Task: estimate the DFT (r2SCAN) result for BaSrSbI (space group #160).
Answer: CBM effective mass 0.41 m0